Formula, Symmetry, Case, Theory, Remark, Result, measured
wurtzite mercuric telluride, -, -, AM05, -, energy per atom referenced to the P63/mmc structure -147.1 meV per atom, -
magnesium cadmium tin oxide (MgCdSn2O4), #25, -, rev-vdW-DF2, -, median photon energy of the optical transitions 2.364 eV, -
Ga4Al2N5P, #8, pressure: 6 GPa, HSE06, -, computed lowest direct bandgap 1.171 eV; median photon energy of the optical transitions 8.017 eV, -
cesium potassium sulfide (CsKS), #62, -, r2SCAN, -, ρ_calc 3.221 g/cm3; average nearest-neighbor distance 3.288 Å; cell parameter a 8.628 Å; lattice parameter b 5.178 Å; lattice constant c 9.418 Å; Cs-site bond length averaged over the 11 nearest neighbours 3.795 Å, -
C4H4Cl2HgN2O, #14, pressure: 1.5 GPa, r2SCAN+D3(BJ), -, electron effective mass m* 1.81 m_0, -
barium nickel fluoride (Ba2NiF6), #139, -, MACE-MPA-0 (machine-learned potential), -, average volume per atom 16 Å3/atom, -
Y2HfZrZn12 intermetallic, #187, -, LDA, -, DOS within ~0.4 eV of EF 0.447 states/eV per atom, -
A15 V3Au, Pm-3n, -0.5% uniaxial strain along [001], HSE06, -, DOS within ~0.2 eV of EF 0.590 states/eV per atom, -
Mo4W5, C2/m, -3% biaxial strain in the (001) plane, AM05, -, DOS within ~0.2 eV of EF 0.529 states/eV per atom, -
Ba2AuN, R-3m, -, MS-B86bl, -, formation energy -0.5 eV per atom, -
hafnium aluminum carbide (Hf4AlC3), #194, (11-20) plane strained biaxially by +0.5%, r2SCAN, -, cell parameter a 3.292 Å; lattice constant c 25.02 Å; ρ_calc 11.03 g/cm3; average nearest-neighbor distance 2.350 Å; min. C–1NN distance 2.224 Å; d_max from C to its first coordination shell 2.389 Å, -
Cu2GaAsSe4, I-4, -, PBEsol+D3, -, formation energy -0.1 eV per atom, -
Al2B3P4As, R3m, -3% biaxial strain in the (0001) plane, r2SCAN, -, average volume per atom 15 Å3/atom, -
RuNi12Ga3, P4/mmm, -, MS-PBEl, -, magnetization M 0.4 μ_B/atom, -
LaPdCuZn intermetallic, #160, "(0001) in-plane biaxial strain of -1.5%, no out-of-plane cell relaxation", WC, -, computed electronic band gap 0.0 eV, -
CoCuIn intermetallic, #107, pressure: 4 GPa, optB88-vdW, -, computed electronic band gap 0.0 eV, -
Mg2C3, Pnnm, at 3 GPa, HSE06+BSE, -, binding energy of the first direct exciton 0.674 eV; lowest photon energy hν with α ≥ 10 μm⁻¹ 2.918 eV; spectral reflectance at 589 nm 19.50 %; refractive index n (λ = 589 nm) 2.582, -
titanium nickel germanide (TiNiGe), #129, -, r2SCAN, -, ρ_calc 7.113 g/cm3; average nearest-neighbor distance 2.488 Å; cell parameter a 3.666 Å; lattice constant c 6.226 Å; Ti-site bond length averaged over the 13 nearest neighbours 2.892 Å, "TiNiGe (NiTiSi type, Pnma): density = 7.11 g/cm³ (293 K, X-ray density, X-ray diffraction)"
VRuGa intermetallic, #194, -, PET-OMat-S (machine-learned potential), -, K0 198 GPa, -
C28H22O2S4, #14, pressure: 0.5 GPa, SCC-DFTB+LJ (tight binding), -, directionally averaged hole effective mass (harmonic mean) 3.427 m_0, -
CaTiP2O8, #12, (100) plane strained biaxially by +3.6%, r2SCAN, -, computed electronic band gap 2.7 eV, -
C5H3At2N, #42, -, rVV10, -, Voigt–Reuss–Hill shear modulus 5.51 GPa; aggregate Young's modulus Y (VRH) 14.71 GPa; VRH Poisson's ratio 0.336, -
W7Co6, R-3m, +1.2% biaxial strain in the (10-10) plane, PBEsol, -, DOS within ~0.4 eV of EF 0.915 states/eV per atom; energy relative to the unstrained structure 5.540 meV per atom; average in-plane stress (tensile positive) 5.852 GPa, -
B2 RhGa, #221, -, LDA, -, DOS within ~0.2 eV of EF 0.405 states/eV per atom; avg. Fermi velocity vF 4.859 10⁵ m/s; Voigt–Reuss–Hill shear modulus 66.46 GPa; aggregate Young's modulus Y (VRH) 181.8 GPa; elastic modulus C11 292.0 GPa; elastic modulus C12 198.0 GPa, -
Si8H19AlCl2N2, P21, -, HSE06+D3, doubtful, directionally averaged hole effective mass (harmonic mean) 2.759 m_0, -
Cu3SbS4, #215, P-43m-type ordering, OFR2, -, DOS within ~0.4 eV of EF 0.348 states/eV per atom, -
ScCo2Ga2 intermetallic, #139, -, r2SCAN, -, DOS within ~0.2 eV of EF 0.579 states/eV per atom, -
weberite-type Na2NiCrF7, -, (001) plane strained biaxially by -0.5%, PBEsol, -, magnetization M 0.5 μ_B/atom, -
CuTiNS, #166, pressure: 4 GPa, r2SCAN, -, cell parameter a 3.471 Å; lattice constant c 28.61 Å; ρ_calc 5.255 g/cm3; average nearest-neighbor distance 2.124 Å; min. Ti–1NN distance 1.980 Å; d_max from Ti to its first coordination shell 2.033 Å, -
lithium vanadium ruthenium silicide (LiVRuSi), #216, -, PBEsol, -, formation energy -0.5 eV per atom, -
osmium rhenium oxide (OsReO6), -, two-dimensional (2D) nanosheet, PBEsol, doubtful, WF 6.0 eV, -
Rh3IrAl4 intermetallic, #123, (110) plane strained biaxially by +2%, LAK, -, DOS within ~0.2 eV of EF 0.297 states/eV per atom; energy relative to the unstrained structure 12.51 meV per atom; average in-plane stress (tensile positive) 7.113 GPa, -